Simulation summary

1. monoclinic ordered PbS0.5Se0.5 (Cm), neutral missing sulfur atom (site 2 of 3), 36-atom cell, from the pure elements: GGA-PBEsol defect formation energy 2.23 eV
2. orthorhombic Ru2Co3 (Immm): PBEsol+SOC calculated band-gap energy 0.00 eV
3. cubic HfZrMoIr (F-43m): MACE-MPA-0 (machine-learned potential) isotropic aggregate VP 5.245 km s⁻¹, vt (polycrystal) 2.842 km s⁻¹, Debye characteristic temperature from elastic data 361.8 K
4. Zn4SSe3 (P-43m), Sb substituting for S, 1 in 4: HSE (remark: doubtful: it includes the strain energy of another functional's geometry) substitution energy E_sub 3.25 eV